DFT results

Formula	Symmetry	Case	Method	Remark	Result
Al2CoRu	P4/mmm, no. 123	-	DFT (PBE)	-	N(E) within ~0.2 eV of EF 0.563 states/eV per atom; average band velocity magnitude at EF 3.924 10⁵ m/s
In3Cu3Sb2	Pmm2	-	revPBE	-	N(E) within ~0.2 eV of EF 0.432 states/eV per atom
CdIn2SnO6	P-6m2	-	r²SCAN+D3(BJ)	-	N(E) within ~0.2 eV of EF 0.084 states/eV per atom
Zn2AgMg	Fm-3m, no. 225	-	DFT (PBEsol)	-	N(E) within ~0.2 eV of EF 0.240 states/eV per atom; average band velocity magnitude at EF 12.68 10⁵ m/s
PtNi3	P-6m2, no. 187	-	DFT (PBE)	-	N(E) within ~0.2 eV of EF 2.061 states/eV per atom; average band velocity magnitude at EF 1.915 10⁵ m/s; spin polarization near the Fermi level -81.14 %; highest spin magnetic moment among all atomic sites 0.736 Bohr magnetons; polarization-averaged intraband plasma energy 5.969 eV; bare in-plane plasma frequency ωp,ab 6.236 eV
WP	P63/mmc, no. 194	-	TPSS	-	N(E) within ~0.2 eV of EF 0.378 states/eV per atom; average band velocity magnitude at EF 6.846 10⁵ m/s
CuC2N2Te2	C2/m, no. 12	-	r²SCAN+rVV10	-	N(E) within ~0.2 eV of EF 0.106 states/eV per atom
Ta3Si5	P4/mmm, no. 123	on the lattice of Ta3Ge5	PW91	-	N(E) within ~0.2 eV of EF 0.797 states/eV per atom
In2SbBi	P21/m	+2.4% biaxial strain in the (001) plane, other dimensions held	DFT (PBEsol)	-	N(E) within ~0.2 eV of EF 0.285 states/eV per atom; mean in-plane stress (negative in compression) 1.884 GPa
Co2Pd	P-6m2	-	PW91	-	N(E) within ~0.2 eV of EF 0.964 states/eV per atom; spin polarization near the Fermi level -69.75 %; highest spin magnetic moment among all atomic sites 1.930 Bohr magnetons
cubic TaN	-	-	DFT (LDA)	-	N(E) within ~0.2 eV of EF 0.399 states/eV per atom
Sn2NbTiO6	I4mm	-	DFT (PBE)	-	N(E) within ~0.2 eV of EF 0.230 states/eV per atom
InCu	P3m1, no. 156	-	DFT (PBE)	doubtful	N(E) within ~0.2 eV of EF 0.389 states/eV per atom; average band velocity magnitude at EF 8.723 10⁵ m/s
NiCoSi2	P4/mmm, no. 123	-2.4% biaxial strain in the (100) plane	DFT (PBEsol)	-	N(E) within ~0.2 eV of EF 0.541 states/eV per atom; E(ε) − E(0) 4.642 meV/atom; mean in-plane stress (negative in compression) -2.302 GPa
Al4NiRu	R-3m, no. 166	on the lattice of RuNiSi4	DFT (PBE)	-	N(E) within ~0.2 eV of EF 0.513 states/eV per atom
VBiS4	P-6m2, no. 187	+2.4% uniaxial strain along [11-20], other dimensions held	DFT (LDA)	-	N(E) within ~0.2 eV of EF 0.812 states/eV per atom; spin polarization near the Fermi level -28.41 %; highest spin magnetic moment among all atomic sites 0.632 Bohr magnetons